DFT results

## cubic InCu4Au [F-43m], neutral V_Cu, 24-atom cell
LAK results
electronic density of states near the Fermi level (within about 0.4 eV): 0.319 states/eV per atom

## tetragonal Zn2Pd9Hf [P4/mmm], In_Zn, 1 in 4
r2SCAN+rVV10 results
electronic density of states near the Fermi level (within about 0.4 eV): 0.702 states/eV per atom

## L12 Ni3Ge, Re_Ni, 1 in 24
rev-vdW-DF2 results
electronic density of states near the Fermi level (within about 0.4 eV): 0.756 states/eV per atom

## 1T-SiTe2 [P-3m1], Cu substituting for Si, 1 in 9
rev-vdW-DF2 results
electronic density of states near the Fermi level (within about 0.4 eV): 0.449 states/eV per atom

## MgPt2Ga [I4/mmm], neutral Mg vacancy, 32-atom cell
DFT (r2SCAN) results
electronic density of states near the Fermi level (within about 0.4 eV): 0.213 states/eV per atom

## Pt2AgSn4 [R-3m]
DFT (r2SCAN) results
electronic density of states near the Fermi level (within about 0.4 eV): 0.339 states/eV per atom

## SrAu4Zn6 [P-6m2]
r2SCAN+D3(BJ)-ATM results
electronic density of states near the Fermi level (within about 0.4 eV): 0.349 states/eV per atom

## rhombohedral YMg5 [R32], neutral C_i, 24-atom cell
LAK results
electronic density of states near the Fermi level (within about 0.4 eV): 0.502 states/eV per atom

## W3MoCrN5 [P3m1]
hybrid DFT (HSE06) results
remark: doubtful: the cell's symmetry or starting geometry may have kept it from a lower structure
electronic density of states near the Fermi level (within about 0.4 eV): 0.511 states/eV per atom

## paramontroseite vanadium(IV) oxide
rMS-RPBEl results
electronic density of states near the Fermi level (within about 0.4 eV): 0.398 states/eV per atom
near-EF spin polarization: 99.90 %
highest spin magnetic moment among all atomic sites: 1.101 Bohr magnetons

## cubic Sn2Ir [Fm-3m], W_Sn, 1 in 16
r2SCAN+SOC results
electronic density of states near the Fermi level (within about 0.4 eV): 0.350 states/eV per atom

## monoclinic NbTe2 [C2/m]
vdW-DF2 results
electronic density of states near the Fermi level (within about 0.4 eV): 0.481 states/eV per atom

## PtAgF6 [R-3]
optB88-vdW results
electronic density of states near the Fermi level (within about 0.4 eV): 0.728 states/eV per atom

## YbCdGe [P31m]
DFT (PBEsol) results
remark: doubtful: two programs disagree under PBEsol
electronic density of states near the Fermi level (within about 0.4 eV): 3.271 states/eV per atom

## trigonal ordered Ta0.5Nb0.5N [P3m1], O_N (site 3 of 8), 12.5% O
WC results
electronic density of states near the Fermi level (within about 0.4 eV): 0.276 states/eV per atom

## monoclinic GaIn3Pt2Ca2 [Cm], Y_Ca (next to 3 Ga, 7 In and 3 Pt), 1 in 8
hybrid DFT (HSE06) results
electronic density of states near the Fermi level (within about 0.4 eV): 0.340 states/eV per atom

## Cr3Si-type trimolybdenum silicide, In_Si, 1 in 8
SCAN+rVV10 results
electronic density of states near the Fermi level (within about 0.4 eV): 0.466 states/eV per atom

## Hf2Ta3V2C7 [R3m]
hybrid DFT (HSE06) results
electronic density of states near the Fermi level (within about 0.4 eV): 0.256 states/eV per atom

## orthorhombic CuNiCoTi [Pmmm], Zn_Cu, 1 in 8
DFT (r2SCAN) results
electronic density of states near the Fermi level (within about 0.4 eV): 0.518 states/eV per atom

## monoclinic Ir3Se2Te4 [C2/m]
HSEsol results
electronic density of states near the Fermi level (within about 0.4 eV): 0.144 states/eV per atom

## tetragonal W3B2 [P4/mbm], neutral V_W (4-fold site), 30-atom cell
hybrid DFT (HSE06) results
electronic density of states near the Fermi level (within about 0.4 eV): 0.322 states/eV per atom

## cubic RhFeNb6 [Pm-3], Pt_Rh, 1 in 4
DFT (PBEsol) results
remark: doubtful: the average over energy may be far from the value at the Fermi level itself, and can even change the other way
electronic density of states near the Fermi level (within about 0.4 eV): 0.879 states/eV per atom

## monoclinic NbTa4Hf3C8 [Cm], neutral Nb_Hf (site 2 of 3), 48-atom cell
DFT (PBEsol) results
electronic density of states near the Fermi level (within about 0.4 eV): 0.284 states/eV per atom

## tetragonal ZnAu2Pt [I-4m2], Ag_Pt, 1 in 8
vdW-DF results
electronic density of states near the Fermi level (within about 0.4 eV): 0.250 states/eV per atom